Calculated properties

formula  symmetry  system  theory  bulk modulus [GPa]
Ag2CuSn  P3m1  -  PET-OMat-S (machine-learned potential)  76
ordered Hg<sub>0.5</sub>Cd<sub>0.5</sub>Se<sub>0.5</sub>Te<sub>0.5</sub>  R3m, No. 160  -  RPBE  36
Mg2Cd2P2BrCl  C2  -  PET-OMAD-S (machine-learned potential)  26
ZnHg<sub>2</sub>Te<sub>3</sub>  I-4m2, No. 119  -  PET-MAD-S 1.6 (machine-learned potential)  42
AlFeLa<sub>2</sub>O<sub>6</sub>  P4/mmm, No. 123  -  MACE-MPA-0 (machine-learned potential)  178
ordered Cs<sub>1.5</sub>Rb<sub>0.5</sub>LiInI<sub>6</sub>  R3m, No. 160  -  PET-MAD-S 1.6 (machine-learned potential)  13
ZrAl3-type InPd<sub>3</sub>  I4/mmm, No. 139  started as I4/mmm (form 1)  DFT (PBEsol)  173
ScInO<sub>3</sub>  R-3c, No. 167  -  DFT (PBEsol)  156
AlNiPt  P3m1, No. 156  -  PET-OMat-S (machine-learned potential)  172
AlCuCoTi  P4mm, No. 99  -  PET-OMat-S (machine-learned potential)  137
YCaSbS  P4/mmm, No. 123  -  DFT (PBEsol)  61
Cd2Al3InSe8  C2  -  PET-MAD-S 1.6 (machine-learned potential)  36